DFT results

[DFT-PBEsol] HfZr2C2 in R-3m, No. 166: D(E) averaged from about 0.2 eV below to about 0.2 eV above E_F = 0.392 states/eV per atom, VRH shear modulus G = 88.55 GPa, Hill Young's modulus E_H = 222.7 GPa, stiffness matrix element C11 = 368.2 GPa, stiffness matrix element C12 = 82.45 GPa, stiffness matrix element C13 = 58.12 GPa
[HISS] alpha-diplatinum silicide, +1.8% shear strain between [110] and [001]: D(E) averaged from about 0.2 eV below to about 0.2 eV above E_F = 0.194 states/eV per atom, average Fermi velocity = 13.04 10⁵ m/s, energy difference ΔE with respect to the unstrained lattice = 1.121 meV per atom, σ_shear = 1.324 GPa
[DFT (r2SCAN)] La2Co4Sb3As in Amm2, No. 38: D(E) averaged from about 0.2 eV below to about 0.2 eV above E_F = 0.428 states/eV per atom, spin polarization ratio near the Fermi energy = -11.58 %, highest spin magnetic moment among all atomic sites = 1.069 μB
[DFT (LDA)] Y2Ni2Si in Immm, No. 71, on the lattice of Sc2Ni2Si: D(E) averaged from about 0.2 eV below to about 0.2 eV above E_F = 0.627 states/eV per atom
[DFT-PBEsol] NbTi3Sb2P2 in P3m1, No. 156, +1.5% uniaxial strain along [0001]: D(E) averaged from about 0.2 eV below to about 0.2 eV above E_F = 0.427 states/eV per atom, energy difference ΔE with respect to the unstrained lattice = 1.660 meV per atom, uniaxial normal stress (compression negative) = 1.947 GPa
[GW (G0W0@PBE)] CsCl-type cobalt monosilicide in Pm-3m, No. 221: D(E) averaged from about 0.2 eV below to about 0.2 eV above E_F = 0.757 states/eV per atom, spin polarization ratio near the Fermi energy = -60.87 %
[LAK] TiMoCu in P4/nmm, No. 129, +0.75% biaxial strain in the (100) plane: D(E) averaged from about 0.2 eV below to about 0.2 eV above E_F = 0.471 states/eV per atom
[AM05] Ba2Sr2Zn in P4/mmm, No. 123: D(E) averaged from about 0.2 eV below to about 0.2 eV above E_F = 1.062 states/eV per atom
[HISS] Ru3Ir in Pmm2, on the lattice of Ru3Ni: D(E) averaged from about 0.2 eV below to about 0.2 eV above E_F = 0.606 states/eV per atom, average Fermi velocity = 7.367 10⁵ m/s
[r²SCAN+D3(BJ)] Nb5Ag in Cmmm, +1.5% uniaxial strain along [100]: D(E) averaged from about 0.2 eV below to about 0.2 eV above E_F = 0.909 states/eV per atom, energy difference ΔE with respect to the unstrained lattice = 1.856 meV per atom, uniaxial normal stress (compression negative) = 2.160 GPa
[hybrid DFT (HSE06)] Ti2Pt2Au2InAl in P-4m2, No. 115, on the lattice of Ti2Pt2Cu2InAl: D(E) averaged from about 0.2 eV below to about 0.2 eV above E_F = 0.390 states/eV per atom
[hybrid DFT (HSE06)] V3Cu2 in I4/mmm, at 3 GPa: D(E) averaged from about 0.2 eV below to about 0.2 eV above E_F = 0.510 states/eV per atom
[hybrid DFT (HSE06)] ScMo5 in Cmmm, No. 65: D(E) averaged from about 0.2 eV below to about 0.2 eV above E_F = 0.451 states/eV per atom
[SOGGA] Ni2Te in P6_3/mmc, No. 194: D(E) averaged from about 0.2 eV below to about 0.2 eV above E_F = 0.822 states/eV per atom
[DFT (LDA)] Cr2Mn in Cmcm, +1.6% biaxial strain in the (010) plane: D(E) averaged from about 0.2 eV below to about 0.2 eV above E_F = 1.318 states/eV per atom
[hybrid DFT (HSE06)] AuSn2Sb in R-3m, No. 166, +2% biaxial strain in the (0001) plane: D(E) averaged from about 0.2 eV below to about 0.2 eV above E_F = 0.391 states/eV per atom, average Fermi velocity = 10.70 10⁵ m/s, energy difference ΔE with respect to the unstrained lattice = 3.707 meV per atom, mean in-plane normal stress in the tension-positive convention = 0.768 GPa